amorphous In-Ga-Zn oxide (In:Ga:Zn = 2:1:1), O atom (bonded to 1 Ga and 2 Zn; 1.49 Å from the defect) at interstitial H (charge -1; as a hydroxyl; nearest metals Ga at 2.4 Å, Zn at 2.5 Å, In at 2.6 Å, Zn at 2.7 Å and Ga at 3.1 Å) by r2SCAN meta-GGA (remark: not checked against measurements; a learned potential made the glass; metals trap two of the electrons, and in HSE06 such forms are almost never as stable as charge +1; includes a lasting rearrangement of the glass; without the cell's charged background, about 0.2 eV higher per unit of positive charge; with the core hole its sign may differ) -> initial-state chemical shift of the O 1s binding energy from its mean in the defect-free film 0.13 eV, initial-state oxygen 1s core-electron binding energy minus that of the same atom without the defect 0.35 eV